DFT-PBEsol gives HfZrCo2Zn [Imm2] (+1.5% uniaxial strain along [010]) a density of states within about 0.2 eV of the Fermi energy of 0.898 states/eV per atom, an E(ε) − E(0) of 2.213 meV per atom and a uniaxial stress (tension positive) of 2.905 GPa.